First-principles data

With r2SCAN+D3(BJ)-ATM, we obtain for ZnHg4SSeTe3 in Cm a formation energy per atom of -0.28 eV per atom.

With MACE-MPA-0+D3(BJ) (machine-learned potential), we obtain for ordered In0.5Al0.5GaSe3 in Cm, No. 8 a lowest zone-centre optic mode frequency (negative when imaginary) of 44.28 cm⁻¹.

With hybrid DFT (HSE06), we obtain for ordered In0.5Al0.5P0.25Sb0.75 in R3m, No. 160 (-3% biaxial strain in the (0001) plane) a calculated band gap E_g of 0.00 eV.

Calculations on Ga7P2N4Sb in R3m, No. 160 with r2SCAN+rVV10 yield a V/N of 16.0 Å^3/atom.

With hybrid DFT (HSE06), we obtain for Bi4Se3O4 in Amm2, No. 38 (-1.2% biaxial strain in the (010) plane) (remark: without LO-TO splitting) a highest-frequency Γ mode without LO–TO splitting of 433 cm⁻¹.

Calculations on ordered Hg0.6Zn0.4Te in I-4m2, No. 119 (-1.2% uniaxial strain along [001]) with DFT (LDA) yield a strain energy of 0.412 meV atom⁻¹ and an applied uniaxial stress (σ > 0 for tension) of -0.353 GPa.

Calculations on BaCuSn3 in I4mm (-0.5% biaxial strain in the (100) plane) with DFT-PBEsol (remark: without LO-TO splitting) yield a highest-frequency Γ mode without LO–TO splitting of 182 cm⁻¹.

With vdW-DF-C09, we obtain for SrCaSb in I4/mmm (remark: without LO-TO splitting) a highest-frequency Γ mode without LO–TO splitting of 217 cm⁻¹.

With DFT (r2SCAN), we obtain for Cs2AgRhCl6 in P-3m1 a formation energy per atom of -1.45 eV per atom.

Calculations on HgScAu2Si2 in Amm2 with DFT-PBEsol yield a DOS within ~0.4 eV of E_F of 0.288 states/eV per atom.

Calculations on Li2MgGeTe4 in I-4, No. 82 (+2% biaxial strain in the (001) plane) with r2SCANh yield a calculated band gap E_g of 1.89 eV.

With PBEsol0, we obtain for AcCuTeO6 in P312 a magnetic moment per atom of 0.22 μ_B/atom.